First-principles data

We ran rev-vdW-DF2 on an ordered monolayer of the carboxylic acid C7H6O2 (R-COOH → RCOO* + H*, R = phenyl, H* on a surface anion) on α-Al2O3 (surface orientation (0001), no adsorbates) (packing density 2.56 molecules/nm², 1 per supercell) (remark: this kind of calculation missed its lab check; such changes were mostly too negative) and found that its ΔWF upon coating (vacuum-level offset, band bending not included) is -0.32 eV.
We ran r2SCAN+rVV10 on rev-vdW-DF2 geometries on an ordered monolayer of the amine C4H11N (R-NH2 → RNH2*, R = butyl) on bare Cu(100) (4.51 molecules per nm², 2 per cell) (remark: this kind of calculation missed its lab check; such changes were mostly too negative; not every molecule is bonded to the surface) and found that its coating-induced work function change is -1.84 eV.
When an ordered monolayer of the thiol C4H10S (R-SH → RS* + ½ H2, R = butyl) on bare W(110) (4.04 molecules per nm², 2 per cell) is calculated with BEEF-vdW on rev-vdW-DF2 geometries (remark: this kind of calculation missed its lab check; such changes were mostly too negative), the coating-induced work function change is -2.06 eV.
We ran r2SCAN+rVV10 on rev-vdW-DF2 geometries on an ordered monolayer of the amine C4H11N (R-NH2 → RNH2*, R = butyl) on pristine m-WO3(001) (packing density 3.69 molecules/nm², 2 per supercell) (remark: this kind of calculation missed its lab check; such changes were mostly too negative) and found that its ΔWF upon coating (vacuum-level offset, band bending not included) is -2.15 eV.
We ran BEEF-vdW on rev-vdW-DF2 geometries on an ordered monolayer of the amine C12H27N (R-NH2 → RNH2*, R = dodecyl) on bare monoclinic HfO2(001) (3.79 molecules per nm², 1 per cell) (remark: this kind of calculation missed its lab check; such changes were mostly too negative) and found that its ΔWF upon coating (vacuum-level offset, band bending not included) is -2.47 eV.
We ran optB88-vdW on rev-vdW-DF2 geometries on an ordered monolayer of the silanetriol C11H26O3Si (O-H* + R-Si(OH)3 → O-Si(OH)2R* + H2O, R = undecyl) on α-cristobalite SiO2(101) with 4.9 single silanols per nm² (2.45 molecules per nm², 1 per cell) (remark: this kind of calculation missed its lab check; such changes were mostly too negative; the silanes aren't cross-linked) and found that its ΔWF upon coating (vacuum-level offset, band bending not included) is -0.02 eV.
We ran rev-vdW-DF2 on an ordered monolayer of the thiol C4H10S (R-SH → RS* + ½ H2, R = butyl) on clean Mo(110) (packing density 3.58 molecules/nm², 1 per supercell) (remark: this kind of calculation missed its lab check; such changes were mostly too negative) and found that its coating-induced work function change is -1.55 eV.
We ran rev-vdW-DF2 on an ordered monolayer of the thiol C12H10S (R-SH → RS* + ½ H2, R = biphenyl-4-yl) on bare Ru(0001) (4.54 molecules per nm², 2 per cell) (remark: this kind of calculation missed its lab check; such changes were mostly too negative) and found that its coating-induced work function change is -2.11 eV.
We ran BEEF-vdW on rev-vdW-DF2 geometries on an ordered monolayer of the phosphonic acid C8H19O3P (R-PO(OH)2 → RPO3* + H2, R = octyl) on bare TiN(100) (3.2 molecules per nm², 2 per cell) (remark: this kind of calculation missed its lab check; such changes were mostly too negative) and found that its coating-induced work function change is 0.90 eV.
We ran BEEF-vdW on rev-vdW-DF2 geometries on an ordered monolayer of the phosphonic acid C4H11O3P (R-PO(OH)2 → RPO3H* + H*, R = butyl, H* on a surface anion) on bare (101)-oriented anatase TiO2 substrate (packing density 2.58 molecules/nm², 1 per supercell) (remark: this kind of calculation missed its lab check; such changes were mostly too negative) and found that its ΔWF upon coating (vacuum-level offset, band bending not included) is -1.27 eV.